{"formula": "(101) surface of α-cristobalite SiO₂ with 4.9 Q³ silanols/nm²", "case": "band of the O-H stretch of OH bonded to Si (one mode per cell) at the reacting site after the step O-H* + SiH3(NiPr2) → O-SiH3* + HNiPr2, lateral cell size 1.6 nm²", "xc": "r2SCAN+rVV10", "remark": "not checked against measurements; the product may have lower forms", "surface-normal component of the infrared intensity per cell [km/mol]": 31}
{"formula": "InSb", "sg": "F-43m", "case": "C substituting for In at an intrinsic stacking fault (ISF) on (111), charge state +1, relative to its bulk site on the lower-energy side of the polar fault", "xc": "HSE06 on r2SCAN geometries (VASP)", "remark": "not checked against measurements; the reference site may not be converged; uncertain by about 0.005 eV from the potential step across the fault", "segregation energy in a hexagonally stacked layer 0.5 Å from the fault centre towards the cation face [eV]": -0.006, "site energy at 3.3 Å from the fault center toward the anion face (hexagonal stacking) [eV]": 0.051, "segregation energy in a cubic-stacked layer 4.3 Å from the fault centre towards the cation face [eV]": -0.011}